compound; space group; system; measured; functional; remark; result
In2BNP2; Cm; -; -; LDA; -; electronic density of states near the Fermi level (within about 0.2 eV) 0.063 states/eV per atom
A15 niobium-three-tin; -; +1.6% uniaxial strain along [001]; -; LDA; -; electronic density of states near the Fermi level (within about 0.2 eV) 1.336 states/eV per atom
W2MoC2Si; Cm; -; -; HSEsol+SOC; -; electronic density of states near the Fermi level (within about 0.2 eV) 0.177 states/eV per atom
PbGe3; R-3m; -; -; r2SCAN+rVV10; -; electronic density of states near the Fermi level (within about 0.2 eV) 0.106 states/eV per atom
ZrPt5Sb; P4/mmm; -; -; r2SCAN+SOC; -; electronic density of states near the Fermi level (within about 0.2 eV) 0.485 states/eV per atom
Cu3Au-type MnNi3; -; -1.6% biaxial strain in the (001) plane; unstrained MnNi3 (Cu3Au type, ordered, Pm-3m): ordered moment 3.18 μB (for Mn, 298 K, neutron diffraction); HSE06; -; "electronic density of states near the Fermi level (within about 0.2 eV) 0.305 states/eV per atom; spin polarisation in the vicinity of the Fermi level -21.77 %; largest local spin magnetic moment μ_spin 3.926 Bohr magnetons; energy relative to the unstrained structure 3.158 meV per atom; mean in-plane normal stress in the tension-positive convention -3.215 GPa"
PtPd5As; P4/mmm; -; -; r²SCAN; -; electronic density of states near the Fermi level (within about 0.2 eV) 0.590 states/eV per atom
CaZnSi; P6_3/mmc; -; -; LDA (VWN); -; electronic density of states near the Fermi level (within about 0.2 eV) 0.249 states/eV per atom
ZrVW2; P4/mmm; -; -; GGA-PBEsol; -; "electronic density of states near the Fermi level (within about 0.2 eV) 1.176 states/eV per atom; ⟨vF⟩ 4.247 10⁵ m/s; Hill shear modulus 36.04 GPa; VRH-averaged elastic modulus E 102.1 GPa; elastic stiffness coefficient c11 267.3 GPa; elastic stiffness coefficient c12 202.3 GPa"
HfMoS2Te2; P3m1; -; -; HISS+SOC; -; electronic density of states near the Fermi level (within about 0.2 eV) 0.169 states/eV per atom
SnSi3; R-3m; on the lattice of GeSi3; -; GGA-PBEsol; -; electronic density of states near the Fermi level (within about 0.2 eV) 0.104 states/eV per atom
LuZr3; P-6m2; -; -; LDA (VWN); -; "electronic density of states near the Fermi level (within about 0.2 eV) 1.100 states/eV per atom; ⟨vF⟩ 2.396 10⁵ m/s"
Zr2WTi3; R-3m; -; -; vdW-DF2; -; electronic density of states near the Fermi level (within about 0.2 eV) 1.970 states/eV per atom
CaIn2SiGe; C2/m; -; -; vdW-DF3-opt2; -; electronic density of states near the Fermi level (within about 0.2 eV) 0.149 states/eV per atom
Ta2VSi2Ge; Cmmm; -; -; LDA; -; electronic density of states near the Fermi level (within about 0.2 eV) 0.555 states/eV per atom
Mg2Zr2Zn; I4/mmm; -; -; r²SCAN; -; "electronic density of states near the Fermi level (within about 0.2 eV) 0.648 states/eV per atom; orientationally averaged unscreened plasma frequency 3.714 eV; ħω_p,ab 4.289 eV; Drude plasma energy ħω_p along the c axis 2.143 eV; direction-averaged ρλ 15.92 10⁻¹⁶ Ω m²; ab-plane ρ × λ 11.77 10⁻¹⁶ Ω m²"
tulameenite (FePt2Cu); -; -; -; HSE06; -; "electronic density of states near the Fermi level (within about 0.2 eV) 0.396 states/eV per atom; spin polarisation in the vicinity of the Fermi level -39.03 %; largest local spin magnetic moment μ_spin 3.585 Bohr magnetons"
Ba2PtGa; R3m; -; -; r²SCAN; -; electronic density of states near the Fermi level (within about 0.2 eV) 1.031 states/eV per atom
Sn2SSeTe2; P3m1; -2% biaxial strain in the (0001) plane; -; HSEsol; -; electronic density of states near the Fermi level (within about 0.2 eV) 0.178 states/eV per atom
TaPd2Ga; P4/mmm; -; -; OFR2; -; "electronic density of states near the Fermi level (within about 0.2 eV) 0.620 states/eV per atom; ⟨vF⟩ 5.058 10⁵ m/s"
Co2Ga2Ge; P-3m1; -; -; TM; doubtful: the cell isn't fully relaxed; electronic density of states near the Fermi level (within about 0.2 eV) 0.653 states/eV per atom
B1 carborundum; -; -; -; r²SCAN; -; "electronic density of states near the Fermi level (within about 0.2 eV) 0.113 states/eV per atom; total energy with respect to the P63mc structure 834.1 meV per atom"
PtAl6; C2/m; -; -; LDA; -; electronic density of states near the Fermi level (within about 0.2 eV) 0.339 states/eV per atom
SrAu2GaSn; Imm2; -; -; r²SCAN; -; "electronic density of states near the Fermi level (within about 0.2 eV) 0.444 states/eV per atom; Hill shear modulus 17.85 GPa; VRH-averaged elastic modulus E 48.99 GPa; isotropic Poisson ratio (VRH) 0.372; aggregate compressional wave velocity VP 3.018 km/s; polycrystalline transverse sound velocity 1.363 km/s"
Ta6O; C2/m; +2.4% biaxial strain in the (001) plane; -; HSE12s+SOC; -; "electronic density of states near the Fermi level (within about 0.2 eV) 0.420 states/eV per atom; energy relative to the unstrained structure 19.77 meV per atom; mean in-plane normal stress in the tension-positive convention 7.943 GPa"
Ca2Zn3Al; Cm; -; -; GGA-PBEsol; -; "electronic density of states near the Fermi level (within about 0.2 eV) 0.468 states/eV per atom; Hill shear modulus 32.12 GPa; VRH-averaged elastic modulus E 80.01 GPa; orientationally averaged unscreened plasma frequency 4.200 eV; direction-averaged ρλ 17.54 10⁻¹⁶ Ω m²; isotropic Poisson ratio (VRH) 0.246"
TiGeAs; I4mm; -; -; r2SCAN+SOC; -; "electronic density of states near the Fermi level (within about 0.2 eV) 0.345 states/eV per atom; ⟨vF⟩ 6.279 10⁵ m/s"
Ti2PtNiAl2; P-6m2; -; -; HSE06; -; electronic density of states near the Fermi level (within about 0.2 eV) 0.535 states/eV per atom
Ni3Zn; Pm-3m; -; -; HSE06; -; "electronic density of states near the Fermi level (within about 0.2 eV) 0.422 states/eV per atom; spin polarisation in the vicinity of the Fermi level -58.22 %; largest local spin magnetic moment μ_spin 0.593 Bohr magnetons"
TaAl; P213; -; -; HSE06; -; electronic density of states near the Fermi level (within about 0.2 eV) 0.618 states/eV per atom
PtLi3; Pmmm; -; -; r²SCAN; -; "electronic density of states near the Fermi level (within about 0.2 eV) 0.298 states/eV per atom; ⟨vF⟩ 7.077 10⁵ m/s; orientationally averaged unscreened plasma frequency 5.460 eV; direction-averaged ρλ 13.01 10⁻¹⁶ Ω m²"
Nb5Mo3; P4/mmm; at 3 GPa; -; HSE06; -; electronic density of states near the Fermi level (within about 0.2 eV) 0.692 states/eV per atom